Computed values

[DFT-r2SCAN] lithium niobium oxide Li3NbO4 (space group I-43m, #217): Γ_4ph/Γ_total of heat-carrying phonons at 300 K (r2SCAN, BTE) = 5.7 %
[DFT-r2SCAN] gadolinium silver telluride GdAgTe2 (space group P-421m, #113), temperature: 300: Γ_4ph/Γ_total of heat-carrying phonons at 300 K (r2SCAN, BTE) = 12.1 %, phonon mean-free-path at a normalised accumulated thermal conductivity of 0.5 at 300 K (Peierls–Boltzmann equation, r²SCAN) = 25.3 nm
[DFT-r2SCAN] CuMnGaSe3 (space group Cc), temperature: 300: Γ_4ph/Γ_total of heat-carrying phonons at 300 K (r2SCAN, BTE) = 14.0 %, phonon mean-free-path at a normalised accumulated thermal conductivity of 0.5 at 300 K (Peierls–Boltzmann equation, r²SCAN) = 114.8 nm
[DFT-r2SCAN] magnesium manganese fluoride Mg2MnF6 (space group P42/mnm, #136), temperature: 300: Γ_4ph/Γ_total of heat-carrying phonons at 300 K (r2SCAN, BTE) = 8.8 %, phonon mean-free-path at a normalised accumulated thermal conductivity of 0.5 at 300 K (Peierls–Boltzmann equation, r²SCAN) = 17.0 nm
[DFT-r2SCAN] Tb2CTe (space group R-3m, #166), temperature: 300: Γ_4ph/Γ_total of heat-carrying phonons at 300 K (r2SCAN, BTE) = 13.0 %, phonon mean-free-path at a normalised accumulated thermal conductivity of 0.5 at 300 K (Peierls–Boltzmann equation, r²SCAN) = 14.3 nm
[r2SCAN+rVV10] lanthanum telluride La4Te7 (space group P-4b2, #117), temperature: 300: Γ_4ph/Γ_total of heat-carrying phonons at 300 K (r2SCAN, BTE) = 5.5 %, phonon mean-free-path at a normalised accumulated thermal conductivity of 0.5 at 300 K (Peierls–Boltzmann equation, r²SCAN) = 33.7 nm
[r2SCAN+rVV10] AgCu2AsTe4 (space group I-4, #82), temperature: 300: Γ_4ph/Γ_total of heat-carrying phonons at 300 K (r2SCAN, BTE) = 19.0 %, phonon mean-free-path at a normalised accumulated thermal conductivity of 0.5 at 300 K (Peierls–Boltzmann equation, r²SCAN) = 41.5 nm